Compound, Symmetry, System, Functional, Remark, Result
GeSc2Te4, I-4m2, -, optB88-vdW, -, volume 29.8 Å³ per atom
SnGe3S4Se4, P222, -, rVV10, -, energy of formation -0.26 eV per atom
In2Ga5P2As5, P1, "Al substituting for In (next to 4 As), 1 in 4", WC, doubtful: it includes the strain energy of another functional's geometry, substitution energy -0.58 eV
NpRh2Ge2, #139, -, r2SCAN, -, density of states within about 0.2 eV of the Fermi level 0.485 states/eV per atom; spin polarisation near the Fermi level 14.60 %; largest spin moment on one atom 3.862 μB
UGeTe, #139, "(100) surface, 8.1 Å thick film", MACE-MPA-0 (machine-learned potential), -, surface energy 0.95 J/m²
Ta6WMo5, #71, "(001) surface, 13.5 Å thick film", HSE06, -, density of states within about 0.2 eV of the Fermi level 0.646 states/eV per atom
Co4PtNi2, R3m, -, EAM (force field), without LO-TO splitting, top optical phonon 308 cm⁻¹
Mo7Ag, #123, "neutral carbon in an interstitial position, supercell of 32 atoms", PBEsol, -, density of states within about 0.4 eV of the Fermi level 0.785 states/eV per atom
NaLaOsH6, #216, -, r2SCAN, -, lattice constant a 7.328 Å
ScSCl, Pmmn, "sheet, 3 layers", HSE06+D3, -, electron affinity 4.22 eV
FrSnAs, #186, -, PET-MAD-S 1.6+D3(BJ) (machine-learned potential), -, shear modulus (Hill average) 15.26 GPa; Young's modulus (Hill average) 38.89 GPa; elastic constant C11 51.80 GPa; elastic constant C12 22.69 GPa; elastic constant C13 15.43 GPa; elastic constant C33 48.35 GPa
ZrTiGe4O12, #5, -, HSE06, -, calculated widest gap near the Fermi level 5.296 eV; calculated gap between filled and empty levels 5.296 eV